DFT-HSE06 run on tetragonal (P42/nmc) Hf₀.₅Zr₀.₅O₂:Ho with Ho at a cation-site fraction of 18.8% and compensating V_O at an O-site fraction of 4.69%, fully relaxed, single Hf₁₃Zr₁₃Ho₆O₆₁ SQS (remark: the same calculation in r2SCAN+rVV10 missed its lab check; the tetragonal cell is distorted, and is tetragonal only on average; nearer to cubic than to tetragonal) finished: mean static permittivity (at fixed strain) = 29.0, lowest principal static permittivity (at fixed strain) = 25.5, middle principal static permittivity (at fixed strain) = 26.3, highest principal static permittivity (at fixed strain) = 35.1